PBEsol run on hcp Pd (space group P63/mmc), +1% biaxial strain in the (10-10) plane finished: wavenumber of the lowest-lying optical phonon at the Brillouin zone centre (negative if imaginary) = 61.29 cm-1
RPBE run on MgGeN2 (space group P3m1) finished: wavenumber of the lowest-lying optical phonon at the Brillouin zone centre (negative if imaginary) = 156.7 cm-1
PET-OMat-S (machine-learned potential) run on Ga4AlNP4 (space group R3m) finished: wavenumber of the lowest-lying optical phonon at the Brillouin zone centre (negative if imaginary) = 56.88 cm-1
LDA run on rhombohedral Bi1 Cu1 F1 N1 (space group R3m, No. 160) (remark: doubtful) finished: wavenumber of the lowest-lying optical phonon at the Brillouin zone centre (negative if imaginary) = -100.2 cm-1
PBE run on trigonal Cd4 S3 Se1 (space group P3m1, No. 156), -1% (0001) biaxial strain finished: wavenumber of the lowest-lying optical phonon at the Brillouin zone centre (negative if imaginary) = 31.48 cm-1
PET-OMAD-S (machine-learned potential) run on Na4TiP2O9 (space group Cmme), -1% uniaxial strain along [001] finished: wavenumber of the lowest-lying optical phonon at the Brillouin zone centre (negative if imaginary) = -112.0 cm-1
MACE-MPA-0 (machine-learned potential) run on Ga2 Ge1 Te4, 2D slab finished: wavenumber of the lowest-lying optical phonon at the Brillouin zone centre (negative if imaginary) = -51.26 cm-1
PBE run on hexagonal WSi2 (space group P6222), +1.6% biaxial strain in the (0001) plane finished: wavenumber of the lowest-lying optical phonon at the Brillouin zone centre (negative if imaginary) = 141.2 cm-1